{"formula": "triclinic CaLa₄Cu₆S₁₀", "sg": "P1̄, No. 2", "xc": "r2SCAN + spin-orbit coupling", "valence-band spin splitting Δv [meV]": 0.00, "coefficient α of the SOC-induced valence-band spin splitting [eV Å]": 0.00, "spin splitting of the conduction band [meV]": 0.00, "linear spin-splitting coefficient of the conduction band [eV Å]": 0.00}
{"formula": "rhombohedral CsCuH₂", "sg": "R3̄m, No. 166", "xc": "r2SCAN + spin-orbit coupling", "valence-band spin splitting Δv [meV]": 0.00, "coefficient α of the SOC-induced valence-band spin splitting [eV Å]": 0.00, "spin splitting of the conduction band [meV]": 0.00, "linear spin-splitting coefficient of the conduction band [eV Å]": 0.00}
{"formula": "RbRhF4", "sg": "C2/c", "xc": "r2SCAN + spin-orbit coupling", "valence-band spin splitting Δv [meV]": 0.00, "coefficient α of the SOC-induced valence-band spin splitting [eV Å]": 0.00, "spin splitting of the conduction band [meV]": 0.00, "linear spin-splitting coefficient of the conduction band [eV Å]": 0.00}
{"formula": "trigonal KCaInCl₆", "sg": "P3̄1c, No. 163", "xc": "r2SCAN + spin-orbit coupling", "valence-band spin splitting Δv [meV]": 0.00, "coefficient α of the SOC-induced valence-band spin splitting [eV Å]": 0.00, "spin splitting of the conduction band [meV]": 0.00, "linear spin-splitting coefficient of the conduction band [eV Å]": 0.00}
{"formula": "LN-type ZnTiO₃", "xc": "r2SCAN + spin-orbit coupling", "valence-band spin splitting Δv [meV]": 0.00, "spin splitting of the conduction band [meV]": 13}
{"formula": "orthorhombic ZrCl₄", "sg": "Pca2₁, No. 29", "xc": "r2SCAN + spin-orbit coupling", "valence-band spin splitting Δv [meV]": 5, "coefficient α of the SOC-induced valence-band spin splitting [eV Å]": 0.06, "spin splitting of the conduction band [meV]": 0.00}
{"formula": "PbAl2O5", "sg": "Cmcm", "xc": "r2SCAN + spin-orbit coupling", "valence-band spin splitting Δv [meV]": 0.00, "coefficient α of the SOC-induced valence-band spin splitting [eV Å]": 0.00, "spin splitting of the conduction band [meV]": 0.00, "linear spin-splitting coefficient of the conduction band [eV Å]": 0.00}
{"formula": "tetragonal RbLi₂F₃", "sg": "I4/mmm, No. 139", "xc": "r2SCAN + spin-orbit coupling", "valence-band spin splitting Δv [meV]": 0.00, "coefficient α of the SOC-induced valence-band spin splitting [eV Å]": 0.00, "spin splitting of the conduction band [meV]": 0.00, "linear spin-splitting coefficient of the conduction band [eV Å]": 0.00}
{"formula": "K2InP2S7", "sg": "C2/m", "xc": "r2SCAN + spin-orbit coupling", "valence-band spin splitting Δv [meV]": 0.00, "coefficient α of the SOC-induced valence-band spin splitting [eV Å]": 0.00, "spin splitting of the conduction band [meV]": 0.00, "linear spin-splitting coefficient of the conduction band [eV Å]": 0.00}
{"formula": "Cu2CdSiTeS3", "sg": "Cm", "xc": "r2SCAN + spin-orbit coupling", "valence-band spin splitting Δv [meV]": 7, "spin splitting of the conduction band [meV]": 0.00, "linear spin-splitting coefficient of the conduction band [eV Å]": 0.22}
{"formula": "Ta3O7F", "sg": "Cmmm", "xc": "r2SCAN + spin-orbit coupling", "valence-band spin splitting Δv [meV]": 0.00, "coefficient α of the SOC-induced valence-band spin splitting [eV Å]": 0.00, "spin splitting of the conduction band [meV]": 0.00, "linear spin-splitting coefficient of the conduction band [eV Å]": 0.00}
{"formula": "tetragonal TlBa₂YF₈", "sg": "I4̄m2, No. 119", "xc": "r2SCAN + spin-orbit coupling", "valence-band spin splitting Δv [meV]": 1, "spin splitting of the conduction band [meV]": 16, "linear spin-splitting coefficient of the conduction band [eV Å]": 0.18}
{"formula": "triclinic Sb₈Se₉S₃", "sg": "P1̄, No. 2", "xc": "r2SCAN + spin-orbit coupling", "valence-band spin splitting Δv [meV]": 0.00, "coefficient α of the SOC-induced valence-band spin splitting [eV Å]": 0.00, "spin splitting of the conduction band [meV]": 0.00, "linear spin-splitting coefficient of the conduction band [eV Å]": 0.00}
{"formula": "rhombohedral Ra₂BiAt", "sg": "R3̄m, No. 166", "xc": "r2SCAN + spin-orbit coupling", "valence-band spin splitting Δv [meV]": 0.00, "coefficient α of the SOC-induced valence-band spin splitting [eV Å]": 0.00, "spin splitting of the conduction band [meV]": 0.00, "linear spin-splitting coefficient of the conduction band [eV Å]": 0.00}
{"formula": "orthorhombic SrYCuSe₃", "sg": "Pnma, No. 62", "xc": "r2SCAN + spin-orbit coupling", "valence-band spin splitting Δv [meV]": 0.00, "coefficient α of the SOC-induced valence-band spin splitting [eV Å]": 0.00, "spin splitting of the conduction band [meV]": 0.00, "linear spin-splitting coefficient of the conduction band [eV Å]": 0.00}
{"formula": "rhombohedral Cs₂PdPt₃O₆", "sg": "R3̄m, No. 166", "xc": "r2SCAN + spin-orbit coupling", "valence-band spin splitting Δv [meV]": 0.00, "coefficient α of the SOC-induced valence-band spin splitting [eV Å]": 0.00, "spin splitting of the conduction band [meV]": 0.00, "linear spin-splitting coefficient of the conduction band [eV Å]": 0.00}
{"formula": "rhombohedral CsRb₂Ga₃F₁₂", "sg": "R3̄m, No. 166", "xc": "r2SCAN + spin-orbit coupling", "valence-band spin splitting Δv [meV]": 0.00, "coefficient α of the SOC-induced valence-band spin splitting [eV Å]": 0.00, "spin splitting of the conduction band [meV]": 0.00, "linear spin-splitting coefficient of the conduction band [eV Å]": 0.00}
{"formula": "orthorhombic K₄OBrCl", "sg": "Cmcm, No. 63", "xc": "r2SCAN + spin-orbit coupling", "valence-band spin splitting Δv [meV]": 0.00, "coefficient α of the SOC-induced valence-band spin splitting [eV Å]": 0.00, "spin splitting of the conduction band [meV]": 0.00, "linear spin-splitting coefficient of the conduction band [eV Å]": 0.00}
{"formula": "Y2Te5O13", "sg": "P-1", "xc": "r2SCAN + spin-orbit coupling", "valence-band spin splitting Δv [meV]": 0.00, "coefficient α of the SOC-induced valence-band spin splitting [eV Å]": 0.00, "spin splitting of the conduction band [meV]": 0.00, "linear spin-splitting coefficient of the conduction band [eV Å]": 0.00}
{"formula": "orthorhombic Cs₃OsH₇", "sg": "Fmm2, No. 42", "xc": "r2SCAN + spin-orbit coupling", "valence-band spin splitting Δv [meV]": 0.00, "spin splitting of the conduction band [meV]": 0.00}
{"formula": "tetragonal Mg₃SnSe₄", "sg": "I4̄2m, No. 121", "xc": "r2SCAN + spin-orbit coupling", "valence-band spin splitting Δv [meV]": 5, "spin splitting of the conduction band [meV]": 31, "linear spin-splitting coefficient of the conduction band [eV Å]": 0.39}
{"formula": "tetragonal BaZnF₄", "sg": "I4/mcm, No. 140", "xc": "r2SCAN + spin-orbit coupling", "valence-band spin splitting Δv [meV]": 0.00, "coefficient α of the SOC-induced valence-band spin splitting [eV Å]": 0.00, "spin splitting of the conduction band [meV]": 0.00, "linear spin-splitting coefficient of the conduction band [eV Å]": 0.00}
{"formula": "tetragonal Cs₂KCd₂Br₇", "sg": "I4/mmm, No. 139", "xc": "r2SCAN + spin-orbit coupling", "valence-band spin splitting Δv [meV]": 0.00, "coefficient α of the SOC-induced valence-band spin splitting [eV Å]": 0.00, "spin splitting of the conduction band [meV]": 0.00, "linear spin-splitting coefficient of the conduction band [eV Å]": 0.00}
{"formula": "orthorhombic Sc₂InIO₈", "sg": "Cmmm, No. 65", "xc": "r2SCAN + spin-orbit coupling", "valence-band spin splitting Δv [meV]": 0.00, "coefficient α of the SOC-induced valence-band spin splitting [eV Å]": 0.00, "spin splitting of the conduction band [meV]": 0.00, "linear spin-splitting coefficient of the conduction band [eV Å]": 0.00}